First-principles data

At the HSE06 hybrid DFT level, Pd substituting for Cu in VCuGa2 (P4/mmm) (1 in 8) shows a density of states within about 0.4 eV of the Fermi level of 0.268 states/eV per atom. According to DFT (PBEsol), a neutral Sc-on-Sr antisite in Sr2ScTiO6 (C2/m) (30-atom cell) has a density of states within about 0.4 eV of the Fermi level of 0.497 states/eV per atom, a spin polarisation near the Fermi level of -22.91 %, a net spin moment of the cell of 1.902 μB and a largest spin moment on one atom of 0.287 μB. According to r2SCAN meta-GGA, Zn incorporated on the Ag sublattice in YAg2Al (Fm-3m, no. 225) (1/32 substitution) (remark: doubtful: the k-mesh, or the interpolation on it, may be too coarse) has a density of states within about 0.4 eV of the Fermi level of 0.417 states/eV per atom. At the r2SCAN meta-GGA level, a neutral Hf-site vacancy (site 3 of 4) in Hf4Zr2C3N3 (Pmm2, no. 25) (24-atom supercell) shows a density of states within about 0.4 eV of the Fermi level of 0.166 states/eV per atom. At the DFT (PBEsol) level, Sn substituting for Pd in Pd2In3 (P-3m1) (16.7% Sn) shows a density of states within about 0.4 eV of the Fermi level of 0.361 states/eV per atom. At the DFT (PBEsol) level, Li incorporated on the Ga sublattice in Ca2Pd3GaGe4 (P-4m2, no. 115) (1/4 substitution) shows a density of states within about 0.4 eV of the Fermi level of 0.411 states/eV per atom. At the r2SCAN meta-GGA level, V5Ga2Si (Fmmm, no. 69) shows a density of states within about 0.4 eV of the Fermi level of 0.554 states/eV per atom. According to r2SCAN meta-GGA, Be incorporated on the In sublattice in Ti2InN MAX phase (1/8 substitution) has a density of states within about 0.4 eV of the Fermi level of 0.480 states/eV per atom.